DFT results

two-atom system of uncharged As and Ag in free space, lowest electronic state found, relative to the separated-atom limit
functional: scalar-relativistic r²SCAN
remark: not checked against measurements
interaction energy (0.8 Å apart): 449.1 eV
interaction energy (0.9 Å apart): 281.9 eV
interaction energy (1 Å apart): 174.7 eV
interaction energy (1.1 Å apart): 107.8 eV
interaction energy (1.2 Å apart): 66.83 eV
interaction energy (1.3 Å apart): 41.57 eV

an isolated pair of neutral In and Ba atoms, lowest electronic state found, relative to the separate atoms
functional: scalar-relativistic ωB97M-V
remark: not checked against measurements
interaction energy (1.4 Å apart): 64.11 eV
interaction energy (1.5 Å apart): 45.29 eV
interaction energy (1.6 Å apart): 32.16 eV
interaction energy (1.8 Å apart): 16.32 eV
interaction energy (2 Å apart): 8.282 eV
interaction energy (2.2 Å apart): 4.150 eV